Simulation summary

tetragonal MnFe₂PdNi₂ (space group P4mm) by MACE-MPA-0 (machine-learned potential) → G_Hill 60.45 GPa, VRH Young's modulus 158.2 GPa, C11 215.7 GPa, C12 47.05 GPa, C13 141.5 GPa, C33 220.4 GPa
monoclinic Ag₄Al₇ (space group C2/m) by SevenNet-l3i5 (machine-learned potential) → G_Hill 15.20 GPa, VRH Young's modulus 42.99 GPa, Poisson's ratio (Voigt–Reuss–Hill average) 0.414, speed of sound (longitudinal, polycrystalline) 4.325 km s⁻¹, speed of sound (shear waves, polycrystal) 1.657 km s⁻¹, elastic-constant Debye temperature T_D 218.0 K
triclinic ordered CdSi₀.₅Ge₀.₅P₀.₅As₁.₅ (space group P1) by PET-MAD-S 1.6+D3(BJ) (machine-learned potential) → G_Hill 32.68 GPa, VRH Young's modulus 84.49 GPa, frequency of the highest optical mode at Γ in the computed cell 437.8 1/cm, enthalpy of mixing ΔH_mix from the C2 end members Cd₂Si₂PAs₃ and Cd₂Ge₂PAs₃ -1.696 meV/atom, Poisson's ratio (Voigt–Reuss–Hill average) 0.293, speed of sound (longitudinal, polycrystalline) 4.658 km s⁻¹
orthorhombic LaGaSe₂ (space group Pmc2₁) by PET-OMat-S (machine-learned potential) → G_Hill 32.42 GPa, VRH Young's modulus 81.52 GPa, Poisson's ratio (Voigt–Reuss–Hill average) 0.257, speed of sound (longitudinal, polycrystalline) 4.059 km s⁻¹, speed of sound (shear waves, polycrystal) 2.320 km s⁻¹, elastic-constant Debye temperature T_D 261.6 K
trigonal Ti₅Co₇ (space group P3̄m1) by MEAM (force field) → G_Hill 75.11 GPa, VRH Young's modulus 197.6 GPa, C11 306.5 GPa, C12 132.6 GPa, C13 110.1 GPa, C33 287.8 GPa
tetragonal Ru₃Pt₅ (space group P4/mmm) by PET-OMat-S (machine-learned potential) → G_Hill 112.0 GPa, VRH Young's modulus 292.7 GPa, C11 413.0 GPa, C12 159.6 GPa, C13 192.6 GPa, C33 359.9 GPa
orthorhombic Cs₂MgBr₃Cl (space group Immm) by DFT (PBEsol) → G_Hill 7.93 GPa, VRH Young's modulus 20.79 GPa, frequency of the highest optical mode at Γ in the computed cell 225.8 1/cm, enthalpy of mixing ΔH_mix from the I4/mmm end members Cs₂MgCl₄ and Cs₂MgBr₄ -4.359 meV/atom, Poisson's ratio (Voigt–Reuss–Hill average) 0.311, speed of sound (longitudinal, polycrystalline) 2.713 km s⁻¹
CuZnAs (space group P-3m1) by PET-MAD-S 1.6 (machine-learned potential) → G_Hill 21.91 GPa, VRH Young's modulus 60.63 GPa, C11 141.3 GPa, C12 64.33 GPa, C13 55.56 GPa, C33 147.8 GPa
tetragonal ordered ZrIn₀.₅Al₀.₁₂₅Ga₀.₃₇₅ (space group I4/mmm) by PET-MAD-S 1.6 (machine-learned potential) → G_Hill 45.34 GPa, VRH Young's modulus 117.0 GPa, frequency of the highest optical mode at Γ in the computed cell 318.3 1/cm, enthalpy of mixing ΔH_mix from the P4/mmm end members Zr₂InAl and Zr₂InGa -0.652 meV/atom, Poisson's ratio (Voigt–Reuss–Hill average) 0.290, speed of sound (longitudinal, polycrystalline) 4.594 km s⁻¹
cubic NaBa₂O₆I (space group Fm3̄m) by WC → G_Hill 55.71 GPa, VRH Young's modulus 137.0 GPa, C11 166.9 GPa, C12 43.31 GPa, C44 51.98 GPa, Poisson's ratio (Voigt–Reuss–Hill average) 0.230
tetragonal ordered Ga₂Si₀.₅Ge₀.₅Se (space group I4̄) by DFT (r2SCAN) → G_Hill 36.55 GPa, VRH Young's modulus 91.61 GPa, enthalpy of mixing ΔH_mix from the I4̄2d end members Ga₂GeSe and Ga₂SiSe 0.353 meV/atom, Poisson's ratio (Voigt–Reuss–Hill average) 0.253, speed of sound (longitudinal, polycrystalline) 4.821 km s⁻¹, speed of sound (shear waves, polycrystal) 2.771 km s⁻¹
orthorhombic ordered Hf₀.₅Ti₀.₅RhSi (space group Pmn2₁) by PET-OMat-S (machine-learned potential) → G_Hill 83.03 GPa, VRH Young's modulus 216.2 GPa, frequency of the highest optical mode at Γ in the computed cell 384.2 1/cm, enthalpy of mixing ΔH_mix from the Pnma end members TiRhSi and HfRhSi 6.031 meV/atom, Poisson's ratio (Voigt–Reuss–Hill average) 0.302, speed of sound (longitudinal, polycrystalline) 5.743 km s⁻¹